Computed values

surface reaction cyclo[CCHCHCHCH](a) → CHCHCHCHC(a) on the Ru(0001) facet by rev-vdW-DF2 => TS bond distance of the cleaving C–C bond 1.95 Å, absolute value of the transition-state imaginary frequency, frozen slab 394 cm⁻¹, Q_ads^TS (Bader, net) -0.69 e, ZPE(TS) − ZPE(reactant state) -0.06 eV
gas-phase reaction MoO2Br2 + Si(NH2)3 → MoO2Br + SiBr(NH2)3, second reactant: a molecular model of a K centre, which is a threefold Si with an unpaired electron; surface modeled: silicon nitride by ωB97X-D3(BJ) => R_Mo–Br (reacting bond in reactant 1) 2.38 Å, Mayer's bond order for the reacting molybdenum-bromine bond in the first-listed reactant 1.03, q(Mo) (Hirshfeld, reactant 1) 0.83 e
the reaction Mo(CH2CHCHCH2)2* → Mo(CH2CHCHCH2)(CH2CHCHCH)* + H* on Mo(110) by RPBE//rev-vdW-DF2 (remark: this method puts whole depositions too far uphill) => Δ_rE for separately adsorbed species -0.44 eV
clean TiN (100) facet, reaction [C2H3O2]* + TiCl4 → Cl* + [C2H3O2]TiCl3* at a full inhibitor layer of acetic acid (bound by AcOH → C2H3O2* + ½ H2; 5.6 per nm²), 1.78 nm² periodic slab model by r2SCAN+rVV10 (remark: not checked against measurements; an unconfirmed saddle; the adsorbed precursor is ionized, so this holds only at about one per cell) => activation barrier from the adsorbed state 0.51 eV
beta-Si3N4 in P63/m, interstitial Ti, in its lowest form at each charge by r²SCAN (remark: the supercell may bias an open shell's anisotropy; not checked against measurements) => P_min (q = +1, E_F at VBM), lowest principal value of the elastic dipole tensor P_ij (P > 0 for expansion) 4.5 eV, elastic dipole P_mid (intermediate eigenvalue, positive for outward expansion of the crystal), charge +1, E_F = VBM 4.8 eV, highest elastic dipole principal value for the defect with charge +1, Fermi level at the top of the valence band (expansion positive) 4.8 eV
transfer of one hydrogen atom from AlH(CH3)2* to the surface, leaving Al(CH3)2*, on Al/Sc-terminated Al3Sc(111) at an initial coverage of 16.4 Al* per nm², periodic surface cell of 1.16 square nanometres by r2SCAN+rVV10//rev-vdW-DF2 (remark: this method puts whole depositions too far uphill; the surface itself rearranges; the layer rearranges into a lower form than its reference; an adsorbed state may be short-lived) => Δ_rE for separately adsorbed species 0.34 eV
T-phase (P42/nmc) HfO2 (100) film with 8 layers of metal ions and vacuum on both sides, HF adsorbed on both surfaces at 3 per 37 Å² each, indexed to lattice parameters 3.6, 3.6 and 5.2 Å by PBEsol on r2SCAN+rVV10 geometries (remark: not checked against measurements; it may have no barrier to the lower form; sensitive to the arrangement of H; only metastable) => magnitude of the vacuum potential step across the slab 0.00 eV
aluminum–rhenium neutral-atom pair in isolation, lowest state found, a positive value means Re is the positive end of the dipole by scalar-relativistic r2SCAN => dipole moment with the atoms 0.6 Å apart 3.91 D, dipole moment with the atoms 0.7 Å apart 3.01 D, dipole moment with the atoms 0.8 Å apart 1.83 D, dipole moment with the atoms 0.9 Å apart 0.77 D, dipole moment with the atoms 1 Å apart 0.34 D, dipole moment with the atoms 1.1 Å apart 0.34 D
gaseous MoO2I⁺, singlet, cation of: iododioxomolybdenum by ωB97X-D3(BJ) => Hirshfeld charge q(Mo) 1.17 e, net charge on each O atom from Hirshfeld population analysis -0.18 e, Hirshfeld charge q(I) 0.20 e
amorphous InGaZnO4, O atom (bonded to 2 In, 1 Ga and 1 Zn; 2.52 Å from the defect) at an O vacancy holding one H (charge +1; as H on metal; the missing O was bonded to 2 In, 1 Ga and 1 Zn; nearest metals Ga at 2.0 Å, In at 2.3 Å, Zn at 2.3 Å, In at 2.4 Å and Zn at 3.3 Å) by r²SCAN (remark: not checked against measurements; a learned potential made the glass; without the cell's charged background, about 0.2 eV higher per unit of positive charge; with the core hole its sign may differ) => O 1s binding energy shift in the initial-state approximation, relative to the O mean in the pristine film 0.55 eV, defect-induced initial-state shift in the O 1s binding energy of the same atom 0.21 eV
gaseous CaH, name: calcium monohydride by r2SCAN-D4//ωB97X-D3(BJ) (remark: not checked against measurements) => vertical ionisation energy (VIE) 5.65 eV, IE_ad 5.60 eV, vertical electron affinity EA_v 0.71 eV, adiabatic electron affinity (EA_a) 0.73 eV, VDE of the anion 0.76 eV
SiBr3N(CH3)2_ads → SiBr2N(CH3)2_ads + Br_ads on silicon-terminated TaSi2(10-12) by harmonic transition-state theory on optB88-vdW//rev-vdW-DF2 (remark: the same calculation in rev-vdW-DF2 missed its lab check on barriers) => log10 of the rate constant of the forward reaction in s⁻¹ at 200 °C 7.4, log10 of the rate constant of the forward reaction in s⁻¹ at 300 °C 8.3, log10 of the rate constant of the forward reaction in s⁻¹ at 400 °C 8.8, log10(k_rev/s⁻¹) at 300 °C, per site at unit coverages -3.8, log10 of the reactive uptake coefficient per gas-surface collision at T = 300 °C -2.6
aqueous [WO(C2H2O3)(OH)2(H2O)], distorted octahedral, singlet, ligand bound by 1 alcohol O and 1 carboxyl O; ligand, in any protonation state: glycolate by ωB97M-V/SMD//B3LYP-D4 with no outer waters => HOMO energy -10.398 eV, ε_LUMO (orbital may be diffuse) -0.041 eV, implicit-solvent free energy of solvation -154.3 kJ/mol, dipole moment 12.67 D
AlCu in No. 12, (001) surface plane, outer planes as cut: Al/Cu/Cu/Al2Cu at depths of 0.0/1.2/1.3/2.6 Å, axes: 12.1 × 4.1 × 6.9 Å by optB88-vdW//rev-vdW-DF2 (remark: not checked against measurements) => work function Φ 4.58 eV
NH3 on unpassivated, bare Co(0001), non-dissociative adsorption, θ = 1.19 nm⁻² by rev-vdW-DF2 => shortest adsorbate–surface N–Co distance 2.08 Å
(110) RuAl with 4.0 F nm⁻² on its terrace, etch step *AlF + *F → AlF2(g) (the Al is an adatom, and takes F from the terrace), in-plane supercell area: 1.00 nm2 by RPBE//r2SCAN+rVV10 (remark: not checked against measurements; a higher saddle may lie on the way; its electronic state is in doubt; r2SCAN+rVV10's magnetism here may be an artefact) => reaction barrier 0.11 eV, reverse activation barrier relative to the adsorbed products 0.58 eV
iron–nickel neutral-atom pair in isolation, collision treated classically, repulsive wall only, lowest state found, as a function of relative translational energy by scalar-relativistic ωB97M-V (remark: not checked against measurements) => momentum-transport cross section for collisions at 100 eV 3.11 Å², momentum-transport cross section for collisions at 300 eV 1.93 Å², momentum-transport cross section for collisions at 1000 eV 1.05 Å², momentum-transport cross section for collisions at 3000 eV 0.558 Å²
SiO2(101) (α-cristobalite) with a surface Cl density of 4.9 nm⁻², recoil ejection of Cl from the surface, one trajectory with 5.918 eV imparted along the outward normal to the topmost atom, Cl, held to the surface by 1 Cl-Si bond, 1.63 nm² surface cell at 0 K by r2SCAN molecular dynamics => local moment μ_Cl (within atomic spheres, t = 9.56 fs) 0.00 Bohr magnetons, local moment μ_Cl (within atomic spheres, t = 21.3 fs) 0.00 Bohr magnetons, local moment μ_Cl (within atomic spheres, t = 36.59 fs) 0.00 Bohr magnetons, local moment μ_Cl (within atomic spheres, t = 54.59 fs) 0.44 Bohr magnetons, local moment μ_Cl (within atomic spheres, t = 84.59 fs) 0.52 Bohr magnetons
amorphous In-Zn-O with In:Zn = 1:3, O atom (bonded to 1 In and 3 Zn at 1.96 to 2.43 Å), defect-free, melt-quenched sample 3 by LAK on r2SCAN geometries (remark: such values missed their lab check; a learned potential made the glass; the sign means little, as η is near 1) => C_Q(¹⁷O) -3.23 MHz
amorphous In-Ga-O with In:Ga = 1:5, O atom (bonded to 1 In and 3 Ga; 3.00 Å from the defect) at an O vacancy (charge 0; the missing O was bonded to 3 Ga; nearest metals Ga at 1.5 Å, Ga at 1.6 Å, Ga at 2.2 Å, Ga at 3.5 Å and Ga at 3.9 Å) by r²SCAN (remark: not checked against measurements; a learned potential made the glass; with the core hole its sign may differ) => O 1s binding energy shift in the initial-state approximation, relative to the O mean in the pristine film -0.51 eV, defect-induced initial-state shift in the O 1s binding energy of the same atom -0.16 eV
a-TiO2 (4.1 OH/nm²), reaction O-H* + Ru(EtCp)2 → O-Ru(EtCp)* + EtCpH (Ru(EtCp)2 = bis(ethylcyclopentadienyl)ruthenium) at a full inhibitor layer of butanethiol (bound by BuSH + OH* → C4H9S* + H2O; 2.7 per nm²), less one molecule per cell,, 1.46 nm² periodic slab model by HSE06-D3(BJ)//r2SCAN+rVV10 (remark: not checked against measurements; one patch of a glass that a learned potential made) => transition-state energy relative to the separated reactants 1.40 eV, activation barrier from the adsorbed state 2.34 eV, change in transition-state energy due to the inhibitor (inhibited − uninhibited, most favorable site on each) 1.06 eV, reaction energy from the separated reactants to the adsorbed products -0.19 eV, overall reaction energy, separated reactants to separated products 1.17 eV
surface reaction CHCHO* + O* ⟶ CHCO* + OH* on the W(110) slab by RPBE//rev-vdW-DF2 (remark: not checked against measurements) => Δ_rE for separately adsorbed species 0.60 eV
otherwise clean Si(001)-2×1 at ε∥ = −1.5%, reaction H* + H* → H2(g) (recombinative desorption) at neighbouring atoms of two dimers in one row (Si-H and Si-H), 2.29 nm² simulation cell by r2SCAN+rVV10 (remark: this method missed its lab check on barriers; a state with two lone dangling bonds may have a lower, spin-polarized form) => energy barrier 2.13 eV, E_a,rev (from adsorbed products) 0.31 eV
near-interface Si dangling bond with three N back-bonds at Si3N4 on both polar faces of GaN, 5.1 Å into the amorphous Si3N4 from interface 2, the N face, (000-1), of GaN against Si3N4, total charge 0, reaction: Si• + H2 → Si-H + H by r2SCAN+rVV10 (remark: one path at one site in one model; not checked against measurements) => ΔE_IS vs. DB⁰ + H2(g) 0.25 eV, saddle-point energy relative to the neutral dangling bond and H2 at infinite separation 0.64 eV, formation energy of the final state from the neutral dangling bond and gas-phase H2 0.52 eV, ΔE_rxn (separated reactants → separated products) 0.61 eV